Simulation summary

We ran r2SCAN+rVV10 on MoO2Cl2 on the Ge(100)-(2×1):Cl surface, one Cl on every dimer atom (adsorbed without dissociation, 0.78/nm²) and found that its shortest adsorbate-surface Mo(ads)···Cl(surf) contact (non-bonded) is 3.43 Å, its largest Δd(Mo-O) on adsorption is 0.021 Å and its largest Δd(Mo-Cl) on adsorption is -0.008 Å.
We ran r2SCAN+rVV10 on MoO2Cl2 adsorbed on Si(100)-(2×1), with one Cl on each dimer atom (coverage 0.85 per nm², intact) (remark: at best metastable, as a reacted form is lower in r2SCAN+rVV10) and found that its shortest adsorbate-surface Mo(ads)···Cl(surf) contact (non-bonded) is 3.62 Å, its largest Δd(Mo-O) on adsorption is 0.003 Å and its largest Δd(Mo-Cl) on adsorption is 0.001 Å.